Computed values

| Formula | Symmetry | Case | Method | Remark | Result |
|---|---|---|---|---|---|
| zinc-blende CdTe | F-43m | Re on Cd's site, charge +1, atom: Cd with 4 Te at 2.82 to 2.93 Å, 4.6 Å from the defect | HSE06 ΔSCF on r2SCAN geometries | such values missed their lab check, which had only other elements | ΔE_B(Cd 3d) relative to the perfect crystal 0.24 eV |
| aqueous reaction in which F⁻ breaks the Ge-Ge bond of the Ge model cluster Ge(GeH3)(OH)2-GeH3 | - | 6 additional explicit H₂O, etchant at 1 mol L⁻¹, associative reaction path | LC-ωPBE-D3(BJ)/SMD//B3LYP-D4 | this method missed its lab check | relative Gibbs energy of the pre-reactive complex (25 °C, separated reactants as zero) 9.8 kJ/mol; relative Gibbs energy of TS1 (Ge-F formation, 25 °C, separated reactants taken as zero) 39.2 kJ/mol; free-energy difference at 25 °C (first intermediate, an adduct, minus separated reactants) 35.3 kJ/mol; ΔG‡ of TS2 (Ge–Ge scission, 25 °C) measured from the separated reactants 123.1 kJ/mol; free energy of intermediate 2, with the bond cleaved and a new group on the centre, relative to the isolated reactants at 25 °C 105.7 kJ/mol; free energy of the H-transfer transition state TS3 relative to the isolated reactants at 25 °C 115.2 kJ/mol |
| wurtzite CdSe (P63mc) with I on 2.78% of the Se sites (4.9×10²⁰ cm⁻³) | - | periodic array of neutral dopants, at the undoped r2SCAN+rVV10 lattice, no spin-orbit coupling | DFT (r2SCAN) | not checked against measurements | E_F − E_CBM 1.087 eV |
| NbP (niobium monophosphide) | I41md | NbAs-type phase, under pure shear stress on (001) along [110] | DFT (r2SCAN) | - | minimum eigenvalue of the acoustic tensor at 21% shear strain 11.0 GPa |
| 2H-aluminium nitride | - | (Li_Al + Mg_Al) complex, charge 0, spin 3/2, about Cs symmetry, nucleus: N with 3 Al at 1.86 to 1.87 Å and 1 Li at 2.03 Å, 3.08 Å from the atom with the most spin | PBEsol on HSE06 geometries | - | ¹⁴N isotropic hyperfine coupling constant 4.32 MHz; nitrogen-14 anisotropic hyperfine parameter (A∥ − a)/2 3.15 MHz; ¹⁴N nuclear quadrupole coupling constant 1.20 MHz; spin density integrated over the atom's Voronoi cell 0.268 electrons |
| amorphous In-Zn mixed oxide with a molar In-to-Zn ratio of 2:1 | - | In atom (bonded to 6 O at 2.05 to 2.48 Å), pristine structure from quench run 3 | LAK on r2SCAN geometries | such values missed their lab check, which had only other elements; a learned potential made the glass | indium-115 quadrupolar coupling C_Q -278 MHz |
| beta-Ga2O3 | C2/m | vanadium (V, which isn't a vacancy) on Ga's site, on the Ga site with 6 O neighbours at a mean 2.00 Å, net spin 1 μB at charge +1 and 2 μB at charge 0 | DFT (r2SCAN) | this method missed its lab check | charge-state transition level (+/0) referenced to the VBM 1.88 eV; charge-state transition level (+/0) under the CBM 1.14 eV |
| anatase TiO2 (I41/amd) containing 1.8×10²¹ cm⁻³ substitutional Hf on Ti sites (6.25% site fraction) | - | periodically doped with neutral impurities, r2SCAN cell parameters from before doping, excluding SOC | LAK on r2SCAN geometries | not checked against measurements | CB velocity ratio (doped/undoped, corrected for zone folding, at the E_F expected for 1 e⁻ per dopant) 1.02; Bloch character of the unfolded conduction band at the filling level for one electron per dopant atom 92 %; fraction of conduction-band weight on hafnium at the level one electron per dopant would fill to 0.4 %; projected weight of the undoped conduction band on the atom to be replaced, at the level one electron per dopant would reach 6.0 % |
| In3AlAs4 | P-43m | Mn on Al's site, an ordered alloy, in the growth that favours it most, with chemical potentials relative to the elements of -1.04 eV for Mn and -1.22 eV for Al | r2SCAN+rVV10 with HSE06 band edges | not converged with the cell's size; not checked against measurements | formation energy in the 0 charge state with the Fermi level at the valence band maximum 1.14 eV |
| theta-aluminum(III) oxide | - | (Mg_Al + V_O) complex, charge 0, spin 1/2, on the O site with 3 Al at a mean 1.83 Å and the Al site with 6 O at a mean 1.93 Å, about C1 symmetry, nucleus: O with 3 Al at 1.80 to 1.95 Å and 1 Mg at 2.10 Å, 4.24 Å from the atom with the most spin | PBEsol on HSE06 geometries | this charge is never the stable one | a_iso(¹⁷O) -16.1 MHz; ¹⁷O anisotropic HFCC A_aniso (A∥ = A_iso + 2A_aniso) -2.33 MHz; nuclear quadrupole coupling constant of ¹⁷O -2.05 MHz; spin density integrated over the atom's Voronoi cell 0.018 electrons |
| Ti2CN | I41/amd | Zr diffusion by exchange with a vacancy, ordered alloy, substitutional on the Ti site, paired with a Ti vacancy | RPBE on r2SCAN geometries | the same calculation in r2SCAN missed its lab check; diffusion in real samples may be far faster | equilibrium-vacancy diffusion activation energy with μ_Ti set to bulk Ti 9.43 eV |
| the reaction H2* + Cl* → HCl* + H* on Al-terminated Al3Ti(110) precovered with 11.4 Cl per nm² | - | 1.4 nm² cell | optB88-vdW//rev-vdW-DF2 | the same calculation in rev-vdW-DF2 missed its lab check on clean surfaces' barriers; the surface itself rearranges; the layer rearranges into a lower form than its reference; an adsorbed state may be short-lived; the layer has a lower arrangement that the search missed; the barrier may be far too high, as the path may not begin at the reactant's lowest pose; the layer rearranges into a higher form than its reference, and a lower one may exist; may include a further rebuilding of the surface; a lower path, on which other bonds change too, may exist; a lower path may have been missed | reverse activation energy relative to the separately adsorbed products 2.63 eV |
| Ir(acac)3* ⟶ Ir(CH3C(O)CC(CH3)O)(acac)2* + H* over Ir(111) at a precoverage of 3.7 CO nm⁻² | - | 1.61 nm² cell, acac: acetylacetonate | r2SCAN+rVV10//rev-vdW-DF2 | the same calculation in rev-vdW-DF2 missed its lab check on clean surfaces' barriers | forward activation barrier from the adsorbed reactant 0.55 eV; transition-state destabilisation relative to the clean surface, both energies referenced to the gas (positive = less stable) 0.65 eV |
| SiH2I2 adsorbed on Si-terminated tetragonal WSi2(112) precovered with 4.8 CH3 per nm² | - | simulation cell of 1.24 nm² in the surface plane | rev-vdW-DF2 | - | net atoms-in-molecules (AIM) charge of the adsorbate 0.03 e; Δφ on adsorption -0.13 eV; maximum harmonic vibrational wavenumber of the adsorbate 2199 1/cm |
| acac* + H2O* → Hacac* + OH* on Cu(111) | - | Hacac: acetylacetone (enol), acac: acetylacetonate | optB88-vdW//rev-vdW-DF2 | the same calculation in rev-vdW-DF2 missed its lab check; a lower minimum lies just before the saddle | transition-state energy relative to the separately adsorbed reactants 0.06 eV |
| MoO2Cl2 + GeH3 → MoO2Cl + GeH3Cl (abstraction, gas phase) | - | - | ωB97X-D3(BJ) | - | transition-state entropy at 298 K and 1 bar (relative to the separated reactants, doublet path) -154.1 J/(mol K); zero-point contribution to the transition-state enthalpy (relative to the separated reactants, doublet path) 7.8 kJ/mol |
| alpha-gallium mononitride | - | (Al_Ga + Zn_Ga) complex, charge 0, spin 1/2, about C1 symmetry, nucleus: Al with 4 N at 1.86 to 1.91 Å, part of the defect, 3.83 Å from the atom with the most spin | DD-PBE0 on HSE06 geometries | - | ²⁷Al quadrupolar coupling constant -2.67 MHz; spin density integrated over the atom's Voronoi cell -0.001 electrons |
| a-Al2O3/bixbyite In2O3(001) | - | O atom (bonded to 3 Al at 1.78 to 2.06 Å; 2.2 Å from the defect's centre; 5.4 Å into the amorphous Al2O3 from the other interface) at interstitial H (charge +1; 4.2 Å into the amorphous Al2O3 from the interface) in a stack | PBEsol ΔSCF on HSE06 geometries | atoms' shifts narrowly missed their lab check; one small model of the interface; includes a wider rearrangement of the stack; includes this model's interface dipole | core-level O 1s binding-energy shift (relative to the mean line inside the bixbyite In2O3 without the defect) 1.43 eV; initial-state part of the O 1s shift (relative to the mean line inside the bixbyite In2O3 without the defect) 0.12 eV; final-state (screening) part of the O 1s shift (relative to the mean line inside the bixbyite In2O3 without the defect) 1.31 eV |
| β-Si3N4(0001) with 6.0 F and 6.0 NH per nm² | - | etch step (*N)2(*NH)SiF + Cl(g) → (*N)2SiClF + *NH• (Cl• breaking the Si-N back bond (to *NH), from the Si side), 1.50 nm² cell | RPBE//r2SCAN+rVV10 | r2SCAN+rVV10 missed its lab check on barriers; a higher saddle may lie on the way; a lower path may exist; any barrier to the etchant's arrival is left out; semilocal DFT tends to lower or remove radicals' barriers; the gas has taken charge in one state, which semilocal DFT tends to put too low; the saddle covers only a later part of the step; the saddle may be that of another motion | activation energy E_a, referenced to the adsorbed state 4.26 eV; effective barrier, defined as the largest rise from any state to a later state 4.26 eV |
| amorphous In-Zn oxide (In:Zn = 5:1) | - | In atom (bonded to 5 O at 2.11 to 2.21 Å), defect-free, quenched sample 7 | r2SCAN with semicore states | such values missed their lab check, which had only other elements; a learned potential made the glass | indium-115 quadrupolar coupling C_Q -135 MHz |
| initially bare amorphous InGaZnO4, then modified (added HCl: 12.0 per nm²) | - | recoil ejection of Ga(OH2) from the surface, kick along the outward normal to the group Ga(OH2) as a whole, which has 4 Ga-O bonds to the surface and whose Ga lies 6.90 Å below the highest atom, 1.16 nm² cell at 0 K | r2SCAN molecular dynamics | not checked against measurements; may be off, as the trajectory didn't conserve energy well; a learned potential made the glass | estimated final outward KE of escaped GaCl(OH)2 following a recoil of 20.41 eV 6.98 eV |
| amorphous phase of In-Ga-Zn-O with 3:1:2 cation stoichiometry | - | Ga atom (bonded to 4 O; to 5 O without the defect; 2.37 Å from the defect) at an O vacancy (charge +2; the missing O was bonded to 1 In, 2 Ga and 1 Zn; nearest metals Zn at 2.2 Å, Ga at 2.3 Å, Ga at 2.4 Å, In at 2.5 Å and Zn at 3.4 Å) | HSE06 on r2SCAN geometries | such values missed their lab check; a learned potential made the glass | ⁷¹Ga NMR quadrupolar coupling parameter C_Q -19.5 MHz |
| reaction Ru(C6H6)(chd)* → Ru(C6H6)* + chd* on Al/Ru-terminated RuAl(110) | - | chd: 1,3-cyclohexadiene | harmonic transition-state theory on r2SCAN+rVV10//rev-vdW-DF2 | the same calculation in rev-vdW-DF2 missed its lab check on barriers; the path may rise further; only an estimate, as no saddle converged; the slab's lower magnetic state isn't used | log10 of the forward rate coefficient in s⁻¹ at 200 °C 1.1; log10 of the forward rate coefficient in s⁻¹ at 300 °C 3.1; log10 of the forward rate coefficient in s⁻¹ at 400 °C 4.5; log10 of the reverse rate constant in s⁻¹ at 300 °C, per site at unit coverages -19.4; log10 of the reaction probability per gas-surface collision at 300 °C -3.4 |
| OCH3-terminated α-cristobalite SiO2(101) (4.9 OCH3/nm²) | - | C atom (in C6H6N; bonded to 2 C and N) of reacted aniline (split into C7H9N (with CH3 from the slab, with no bond to the surface) and H (on O)), adsorption density 0.61 nm⁻² | r2SCAN ΔSCF on r2SCAN+rVV10 geometries | its lab check passed, but had no case like this; other products may be lower | C 1s BE (vs. E_vac of the adsorbate-free surface, one-point calibration to experiment) 290.31 eV |
| amorphous phase of In-Ga-Zn-O with 4:2:3 cation stoichiometry | - | In atom (with a share of the trapped electrons; neighbours O at 2.13, 2.17 and 2.25 Å; nearest metal In at 2.95 Å; 1.88 Å from the defect) at an O vacancy with one H 3.5 Å away (charge -1; as H on metal; the missing O was bonded to 3 In and 1 Zn; the metals nearest to the vacant site are In at 1.9 Å, In at 2.2 Å, In at 2.2 Å, In at 2.4 Å and Zn at 2.9 Å) | LAK ΔSCF on r2SCAN geometries | not checked against measurements; a learned potential made the glass; it may ionize in a larger cell; metals trap two of the electrons, and in HSE06 such forms are almost never as stable as charge +1; without the cell's charged background, about 0.2 eV higher per unit of positive charge | In 3d core-level binding energy shift relative to the In average in the defect-free film -0.51 eV |
| amorphous phase of In-Ga-Zn-O with 1:4:1 cation stoichiometry | - | Ga atom (bonded to 5 O; 3.86 Å from the defect) at an O vacancy holding one H (charge -1; as H on metal; the missing O was bonded to 1 In, 2 Ga and 1 Zn; nearest metals Zn at 2.1 Å, In at 2.2 Å, Ga at 2.2 Å, Ga at 2.8 Å and Zn at 3.1 Å) | DFT (r2SCAN) | not checked against measurements; a learned potential made the glass; it may ionize in a larger cell; metals trap two of the electrons, and in HSE06 such forms are almost never as stable as charge +1; without the cell's charged background, about 0.2 eV higher per unit of positive charge; with the core hole its sign may differ | Ga 1s binding energy shift in the initial-state approximation, relative to the Ga mean in the pristine film 0.23 eV; change in the atom's initial-state Ga 1s binding energy on introducing the defect 0.21 eV |
| amorphous In-Ga mixed oxide with a molar In-to-Ga ratio of 2:1 | - | In atom (bonded to 5 O at 2.10 to 2.28 Å), pristine structure from quench run 8 | r2SCAN with semicore states | such values missed their lab check, which had only other elements; a learned potential made the glass; the sign means little, as η is near 1 | indium-115 quadrupolar coupling C_Q -171 MHz |
| 4H-SiC (0001) bearing a single OH on each uppermost Si atom | - | ordered monolayer of the aminosilane C14H16F17NSi (O-H* + R-SiMe2(NMe2) → O-SiMe2R* + HNMe2, R = 1H,1H,2H,2H-perfluorodecyl), 3.05 molecules/nm², 1 per cell | rev-vdW-DF2 | this kind of calculation missed its lab check; on the hexagonally stacked one of this polytype's two terraces; the reference surface relaxed to a lower form | SAM thickness (uncoated surface's top atom to molecules' top atom, H atoms excluded) 14.1 angstrom |
| Rh(PF3)4 + H2 abstraction channel of the gas-phase H + RhH(PF3)4 reaction | - | - | ωB97X-D3(BJ) | - | ΔS of reaction at 1 bar and 298 K 35.0 J/(mol K); ΔZPE_rxn 3.7 kJ/mol |
| nitrogen-doped polar orthorhombic Hf0.5Zr0.5O2 (space group Pca2_1), N on 3.12% of anion sites, compensating V_O on 1.56% of O sites | - | epitaxially strained to the (001) plane of the polar phase at -2% biaxial strain, in its own lowest-energy orientation, single Hf16Zr16O61N2 SQS | r2SCAN+rVV10 | not checked against measurements | pseudocubic lattice parameter, shortest axis 4.941 angstrom; intermediate pseudocubic lattice constant 5.143 angstrom; long-axis lattice parameter of the pseudocubic cell 5.272 angstrom |
| monoclinic hafnium(IV) oxide | - | (F_O + Nb_Hf) complex, charge -1, spin 1/2, on the O site with 3 Hf at a mean 2.08 Å, about C1 symmetry, nucleus: Nb with 6 O at 2.10 to 2.28 Å and 1 F at 2.24 Å, part of the defect and with the most spin | r2SCAN on HSE06 geometries | transition-metal guests' couplings missed their lab check; this charge is never the stable one; much of the isotropic part may be the PAW potential's error; the PAW potential put a test molecule's isotropic part far off; the orbital term is left out, and may be large; in a test radical the isotropic part was over 25% off the all-electron value | isotropic part of the ⁹³Nb hyperfine tensor -393 MHz |
| hydroxylated anatase TiO2(001), OH_t density = 4.7 nm⁻² (t = terminal) | - | reaction O-H* + Ti(OEt)4 → O-Ti(OEt)3* + EtOH (first ligand exchange), 1.28 nm² slab cell | r2SCAN+rVV10 | not checked against measurements | reactant adsorption energy (negative if bound) -2.27 eV; E_rxn at the most stable site found (separated products vs. separated reactants) -1.65 eV |